Calculated properties

compound; system; functional; remark; net Ir gain per ALD cycle at a substrate temperature of 100 °C [atoms/nm²]; net Ir gain per ALD cycle at a substrate temperature of 300 °C [atoms/nm²]; net Ir gain per ALD cycle at a substrate temperature of 400 °C [atoms/nm²]
thermal ALD of Ir on Ir(211) from Ir(C2H4)2Cp, then H2; doses: 10 Pa for 2 s then 100 Pa for 10 s, with 5 s purges; a mean-field microkinetic model on RPBE//rev-vdW-DF2 (worse than guessing on published processes); "this model missed its lab check; every site acts as a step edge in the model; the precursor already loosens a ligand as it lands; the model has no sink for the precursor's carbon, so any that stays limits growth; self-limited growth"; 3.8; 12; 5.5